At the rev-vdW-DF2 level, orthorhombic Pt<sub>2</sub>Cu<sub>3</sub>Ag<sub>3</sub> (Fmmm) shows a DOS within ~0.4 eV of E<sub>F</sub> of 0.368 states/eV per atom. According to HSE12s, V3S2 (I4/mmm) (at 3 GPa) has a DOS within ~0.2 eV of E<sub>F</sub> of 0.553 states/eV per atom. At the WC level, hexagonal YNi<sub>3</sub>Cu<sub>2</sub> (P6/mmm) shows a mean atomic volume of 13.5 Å³ per atom. According to DFT-r2SCAN, tetragonal HfRu<sub>2</sub>Si<sub>2</sub> (I4/mmm) has a mean atomic volume of 15.3 Å³ per atom. According to MACE-MPA-0 (machine-learned potential), cubic TiCu<sub>3</sub> (Fm-3m) has a mean atomic volume of 13.2 Å³ per atom. At the DFT-r2SCAN level, monoclinic HPbSeCl (C2/m) (-1.5% biaxial strain in the (001) plane) shows a calculated direct gap E<sub>g</sub>,dir of 2.186 eV. At the optB88-vdW level, trigonal NaPbIrH<sub>6</sub> (P3m1) shows a formation energy per atom of -0.21 eV atom⁻¹. According to DFT-r2SCAN, monoclinic Ba<sub>2</sub>SiF<sub>8</sub> (C2/m) has a calculated density of 4.149 g cm⁻³, an average nearest-neighbor distance ⟨d<sub>NN</sub>⟩ of 2.006 angstrom, a lattice parameter a of 10.23 angstrom, a length of lattice vector b of 7.689 angstrom, a length of lattice vector c of 4.900 angstrom and a ∠(a, c) of the conventional cell of 109.3 deg. According to MACE-MPA-0 (machine-learned potential), trigonal GeSiC (P3m1) has a mean atomic volume of 14.0 Å³ per atom. According to DFT (LDA), hexagonal YTeH (P6<sub>3</sub>/mmc) has a formation energy per atom of -1.27 eV atom⁻¹. At the MACE-MPA-0 (machine-learned potential) level, rhombohedral NaBiHf<sub>2</sub>O<sub>6</sub> (R3) (+2% uniaxial strain along [11-20]) shows a strain energy per atom of 3.100 meV atom⁻¹ and a tension-positive uniaxial stress of 3.609 GPa. At the HSE03 level, tetragonal CdHg<sub>2</sub>S<sub>3</sub> (I-4m2) shows a calculated direct gap E<sub>g</sub>,dir of 0.780 eV. According to PET-OMAD-S (machine-learned potential), cubic MgPtIn (F-43m) has a mean atomic volume of 20.9 Å³ per atom. According to DFT-HSE06, rhombohedral In<sub>3</sub>Ga<sub>2</sub>P<sub>2</sub>Sb<sub>3</sub> (R3m) (-1% uniaxial strain along [0001]) has a calculated energy band gap of 0.00 eV. At the DFT-r2SCAN level, tetragonal Sc<sub>2</sub>SbSe (P4/mmm) (on the lattice of In2SbSe) shows an average nearest-neighbor distance ⟨d<sub>NN</sub>⟩ of 2.960 angstrom and an average Sc-site bond length (6 nearest neighbors) of 2.982 angstrom. At the HSE06+D3 level, InCl2Br (C2/m) shows a calculated direct gap E<sub>g</sub>,dir of 4.593 eV.